{"compound": "InGaZnO4 (indium gallium zinc oxide)", "space_group": "P2/m", "system": "complex formed by a Mg dopant on a Zn site and a Sn dopant on an In site (Mg_Zn–Sn_In), Ga and Zn ordered in rows, charge +1, on the In site with 6 O at 2.17 to 2.23 Å, atom: O with 1 Mg at 2.03 Å, 1 Sn at 2.08 Å and 2 In at 2.21 to 2.22 Å, 2.0 Å from the defect", "method": "PBEsol ΔSCF on r2SCAN geometries", "remark": "such values missed their lab check", "O 1s core-level shift relative to the same site in the perfect crystal [eV]": 0.55, "ΔEB(O 1s) relative to the perfect-crystal O site average [eV]": 0.32}